First-principles data

With LDA, we obtain for MnO4 (space group P2/m, no. 10) (spins ferromagnetic) (remark: doubtful: it includes the strain energy of another functional's geometry) a formation energy of -1.08 eV/atom.
With MACE-MPA-0 (machine-learned potential), we obtain for VCo3 (space group Pm-3m) a formation energy of -0.17 eV/atom.
Calculations on Hf2CrSi6 (space group C222, no. 21) with TPSS (remark: doubtful: it includes the strain energy of another functional's geometry) yield a formation energy of -0.42 eV/atom.
With PET-OMat-S (machine-learned potential), we obtain for Sn2CuIn2 (space group C2/m) a formation energy of 0.04 eV/atom.